DFT results

film of orthorhombic As2O5 (100) on cubic Si (100) by r2SCAN+rVV10 with HSE06 band edges -> barrier height for holes going from the film to the substrate -3.24 eV, barrier height for electrons going from the substrate to the film -0.563 eV
film of trigonal MgI2 (0001) on orthorhombic Sr2PdO3 (001) by r2SCAN+rVV10 with HSE06 band edges -> barrier height for holes going from the film to the substrate -2.67 eV, barrier height for electrons going from the substrate to the film -0.564 eV
film of cubic CeO2 (111) on orthorhombic Ca2SnO4 (010) by r2SCAN+rVV10 with HSE06 band edges -> barrier height for holes going from the film to the substrate -0.258 eV, barrier height for electrons going from the substrate to the film -1.26 eV
film of ReO3-type ScF3 (100) on B1 LiF (100) by r2SCAN+rVV10 with HSE06 band edges -> barrier height for holes going from the film to the substrate -2.83 eV, barrier height for electrons going from the substrate to the film -5.88 eV
film of orthorhombic CaCl2 (110) on rhombohedral KErS2 (10-14) by r2SCAN+rVV10 with HSE06 band edges (remark: 4f levels left out) -> barrier height for holes going from the film to the substrate -1.98 eV, barrier height for electrons going from the substrate to the film 1.87 eV
film of tetragonal BaTiO3 (100) on orthorhombic PdP2O6 (210) by r2SCAN+rVV10 with HSE06 band edges -> barrier height for holes going from the film to the substrate 1.57 eV, barrier height for electrons going from the substrate to the film 0.903 eV
film of rhombohedral MgCN2 (01-12) on rhombohedral RbHoSe2 (10-11) by r2SCAN+rVV10 with HSE06 band edges (remark: 4f levels left out) -> barrier height for holes going from the film to the substrate -0.541 eV, barrier height for electrons going from the substrate to the film 1.92 eV
film of orthorhombic RuAs2 (010) on rhombohedral La4Ti3O12 (01-12) by r2SCAN+rVV10 with HSE06 band edges -> barrier height for holes going from the film to the substrate 2.06 eV, barrier height for electrons going from the substrate to the film -1.44 eV
film of cubic NaCl (100) on hexagonal InGaO3 (0001) by r2SCAN+rVV10 with HSE06 band edges -> barrier height for holes going from the film to the substrate -0.0661 eV, barrier height for electrons going from the substrate to the film 3.32 eV
film of tetragonal GeO2 (101) on rhombohedral Ga2O3 (10-11) by r2SCAN+rVV10 with HSE06 band edges -> barrier height for holes going from the film to the substrate 0.388 eV, barrier height for electrons going from the substrate to the film -0.497 eV
P63mc MgTe(10-10) on Fm-3m BaS(100) by r2SCAN+rVV10 with HSE06 band edges -> barrier height for holes going from the film to the substrate 0.649 eV, barrier height for electrons going from the substrate to the film 0.696 eV
film of cubic InP (110) on cubic KMnF3 (110), fit 2 by r2SCAN+rVV10 with HSE06 band edges -> barrier height for holes going from the film to the substrate 2.02 eV, barrier height for electrons going from the substrate to the film -1.68 eV
Fm-3m MgO(100) on Cmc21 BaMgF4(010), fit 2 by r2SCAN+rVV10 with HSE06 band edges -> barrier height for holes going from the film to the substrate 3.93 eV, barrier height for electrons going from the substrate to the film 1.16 eV
Pm-3m KMgF3(100) on Pm-3m ScF3(110), fit 3 by r2SCAN+rVV10 with HSE06 band edges -> barrier height for holes going from the film to the substrate 1.61 eV, barrier height for electrons going from the substrate to the film 2.62 eV
film of cubic BaO (100) on cubic LaP (100) by r2SCAN+rVV10 with HSE06 band edges -> barrier height for holes going from the film to the substrate -2.14 eV, barrier height for electrons going from the substrate to the film 1.01 eV
film of polar orthorhombic ZrO2 (100) on 4H SiC (11-20) by r2SCAN+rVV10 with HSE06 band edges -> barrier height for holes going from the film to the substrate -2.91 eV, barrier height for electrons going from the substrate to the film -0.556 eV
film of cubic SrS (100) on trigonal BaMg2P2 (10-11) by r2SCAN+rVV10 with HSE06 band edges -> barrier height for holes going from the film to the substrate -1.42 eV, barrier height for electrons going from the substrate to the film 0.243 eV
Fm-3m NaI(100) on R-3m Ca2AsI(10-14) by r2SCAN+rVV10 with HSE06 band edges -> barrier height for holes going from the film to the substrate -2.18 eV, barrier height for electrons going from the substrate to the film 0.188 eV
film of tetragonal SnO2 (110) on orthorhombic RuSb2 (101) by r2SCAN+rVV10 with HSE06 band edges -> barrier height for holes going from the film to the substrate -2.93 eV, barrier height for electrons going from the substrate to the film -0.595 eV
film of cubic PbF2 (111) on hexagonal MoTe2 (0001) by r2SCAN+rVV10 with HSE06 band edges -> barrier height for holes going from the film to the substrate -2.48 eV, barrier height for electrons going from the substrate to the film 1.74 eV
film of cubic NaBr (100) on β-SiB3 (010) by r2SCAN+rVV10 with HSE06 band edges -> barrier height for holes going from the film to the substrate -1.82 eV, barrier height for electrons going from the substrate to the film 1.33 eV
film of ferroelectric orthorhombic HfO2 (100) on t-ZrO2 (001) by r2SCAN+rVV10 with HSE06 band edges -> barrier height for holes going from the film to the substrate 0.246 eV, barrier height for electrons going from the substrate to the film 0.594 eV
film of cubic LiBr (100) on tetragonal MgAs4 (101) by r2SCAN+rVV10 with HSE06 band edges -> barrier height for holes going from the film to the substrate -2.81 eV, barrier height for electrons going from the substrate to the film 1.92 eV
film of rhombohedral SbI3 (0001) on cubic C (111) by r2SCAN+rVV10 with HSE06 band edges -> barrier height for holes going from the film to the substrate 0.597 eV, barrier height for electrons going from the substrate to the film -2.52 eV